Calculated properties

TiSi (Pnma), Cᵢ migration / r²SCAN (remark: not checked against measurements; reaching this path from the most stable site may cost more) / Em along [010] (no ZPE) 1.50 eV / migration energy Em along [010] including zero-point energy 1.48 eV